First-principles data

1. tetragonal InMg2Rh3(101) surface [No. 123], 11.9 Å thick: DFT-LDA (remark: doubtful: it includes the strain energy of another functional's geometry) surface energy σ 2.0 J/m²
2. monoclinic CCr2Sc2Si2(100) surface [No. 12], 12.7 Å thick: PET-OMat-S (machine-learned potential) surface energy σ 2.3 J/m²
3. hexagonal CoTa(10-10) surface [No. 194], 8.6 Å thick: GGA-PBEsol surface energy σ 3.1 J/m²
4. monoclinic O3SrTc(100) surface [No. 12], 18.2 Å thick: SOGGA (remark: doubtful: it includes the strain energy of another functional's geometry) surface energy σ 0.5 J/m²
5. hexagonal InLa6Sn2(10-10) surface [No. 189], 22.6 Å thick: GGA-PBEsol surface energy σ 1.0 J/m²
6. Ti3MoIr [Cmcm], (001) surface, 6.6 Å film: r2SCAN+SOC (remark: doubtful: it includes the strain energy of another functional's geometry) surface energy σ 2.4 J/m²
7. tetragonal AgTi2(100) surface [No. 139], 7.3 Å thick: EAM (force field) surface energy σ 1.4 J/m²
8. monoclinic Pb4Se4SnTe(010) surface [No. 8], 6.5 Å thick: HSE12s (remark: doubtful: it includes the strain energy of another functional's geometry) surface energy σ 0.4 J/m²
9. tetragonal IrNi4Sc5(110) surface [No. 123], 4.4 Å thick: HSE (remark: doubtful: it includes the strain energy of another functional's geometry) surface energy σ 1.4 J/m²
10. tetragonal Al3Ti2(110) surface [No. 83], 8.9 Å thick: EAM (force field) surface energy σ 1.5 J/m²
11. monoclinic N5OZr6(010) surface [No. 12], 14.5 Å thick: GGA-PBEsol surface energy σ 3.2 J/m²
12. rhombohedral CdHg2Te5Zn2(010) surface [No. 160], 8.9 Å thick: GGA-PBEsol surface energy σ 0.2 J/m²
13. rhombohedral Br3CsSr(11-20) surface [No. 161], 4.2 Å thick: PBEsol+D3(BJ) (remark: doubtful: it includes the strain energy of another functional's geometry) surface energy σ 0.4 J/m²
14. orthorhombic BaInSb(100) surface [No. 62], 8.2 Å thick: DFT-LDA (remark: doubtful: it includes the strain energy of another functional's geometry) surface energy σ 0.7 J/m²
15. Cd2OS [I-42d], (110) surface, 7.7 Å film: HSE surface energy σ 0.5 J/m²
16. trigonal AgCdNaSe2(11-20) surface [No. 156], 4.3 Å thick: rMS-RPBEl (remark: doubtful: it includes the strain energy of another functional's geometry) surface energy σ 0.2 J/m²
17. orthorhombic AlCuZn2(100) surface [No. 59], 4.3 Å thick: GGA-PBEsol surface energy σ 1.0 J/m²
18. monoclinic Br4I2K2Te(001) surface [No. 12], 12.9 Å thick: vdW-DF-cx (remark: doubtful: it includes the strain energy of another functional's geometry) surface energy σ 0.1 J/m²
19. WTiSi2 [Pmn21], (100) surface, 4.0 Å film: r²SCAN surface energy σ 2.0 J/m²
20. hexagonal CaPt2(10-10) surface [No. 194], 13.9 Å thick: SOGGA (remark: doubtful: it includes the strain energy of another functional's geometry) surface energy σ 1.5 J/m²
21. TiVZn4 [P4/mmm], (110) surface, 7.7 Å film: PET-OMat-S (machine-learned potential) surface energy σ 1.4 J/m²
22. tetragonal GeRh2SiSr(110) surface [No. 129], 8.5 Å thick: PET-OMat-S (machine-learned potential) surface energy σ 1.0 J/m²
23. hexagonal Ag3In(10-10) surface [No. 194], 10.2 Å thick: GGA-PBEsol surface energy σ 0.9 J/m²
24. hexagonal Al5Ga(11-20) surface [No. 187], 8.5 Å thick: PET-OMAD-S (machine-learned potential) surface energy σ 1.0 J/m²
25. tetragonal Ca4Sr3(001) surface [No. 139], 15.1 Å thick: WC surface energy σ 0.6 J/m²
26. orthorhombic AgCoF4(010) surface [No. 65], 3.6 Å thick: r²SCAN (remark: not the ground state) surface energy σ 0.2 J/m²
27. AgSbS2 [Pnma], (100) surface, 9.3 Å film: r2SCAN+SOC (remark: doubtful: it includes the strain energy of another functional's geometry) surface energy σ 0.4 J/m²
28. monoclinic AuSbSn4(001) surface [No. 15], 11.8 Å thick: HSE (remark: doubtful: it includes the strain energy of another functional's geometry) surface energy σ 0.4 J/m²
29. In2Al2PSb3 [Cm], (010) surface, 10.9 Å film: DFT-LDA (remark: doubtful: it includes the strain energy of another functional's geometry) surface energy σ 0.6 J/m²
30. monoclinic BaSi2(010) surface [No. 12], 10.4 Å thick: MS1 (remark: doubtful: it includes the strain energy of another functional's geometry) surface energy σ 0.6 J/m²
31. hexagonal S2TeZn3(10-10) surface [No. 186], 3.4 Å thick: HSE surface energy σ 0.4 J/m²
32. Nb2PdSi2 [P4/mbm], (100) surface, 15.9 Å film: vdW-DF2 (remark: doubtful: it includes the strain energy of another functional's geometry) surface energy σ 1.8 J/m²